DFT results

DFT (r2SCAN) predicts that an O atom (bonded to 4 In; 3.07 Å from the defect) at interstitial H (charge -1; as H on metal; nearest metals In at 1.9 Å, In at 1.9 Å, In at 3.1 Å, In at 3.3 Å and Zn at 3.4 Å) in a-In-Zn-O (cation ratio In:Zn = 5:1) (remark: such values missed their lab check; a learned potential made the glass; usually not the lowest form at this charge) has a quadrupole coupling C_Q of ¹⁷O of 2.06 MHz and a field-gradient asymmetry η of 0.59.
DFT (r2SCAN) gives an O atom (bonded to 2 In and 2 Ga; to 1 In and 2 Ga without the defect; 2.85 Å from the defect) at an O vacancy (charge +2; the missing O was bonded to 4 In; nearest metals In at 2.1 Å, In at 2.2 Å, In at 2.4 Å, In at 2.7 Å and In at 3.2 Å) in a-In-Ga-O (cation ratio In:Ga = 2:1) (remark: such values missed their lab check; a learned potential made the glass; the sign means little, as η is near 1) a quadrupole coupling C_Q of ¹⁷O of -2.85 MHz and a field-gradient asymmetry η of 0.92.
DFT (r2SCAN) gives an O atom (bonded to 1 In and 3 Zn; 3.19 Å from the defect) at an O vacancy holding one H (charge +1; as H on metal; the missing O was bonded to 1 In and 3 Zn; nearest metals Zn at 2.1 Å, Zn at 2.2 Å, Zn at 2.4 Å, In at 2.4 Å and Zn at 3.1 Å) in amorphous In-Zn oxide (In:Zn = 1:5) (remark: such values missed their lab check; a learned potential made the glass; the sign means little, as η is near 1) a quadrupole coupling C_Q of ¹⁷O of 1.69 MHz and a field-gradient asymmetry η of 0.93.
LAK on r²SCAN geometries predicts that an O atom (bonded to 2 In and 1 Ga; 2.99 Å from the defect) at an O vacancy holding two H (charge 0; as two H on metals; the missing O was bonded to 2 In and 1 Ga; nearest metals Ga at 1.9 Å, Ga at 2.7 Å, In at 2.9 Å, Ga at 3.2 Å and In at 3.3 Å) in amorphous In-Ga oxide (In:Ga = 1:2) (remark: such values missed their lab check; a learned potential made the glass) has a quadrupole coupling C_Q of ¹⁷O of 4.96 MHz.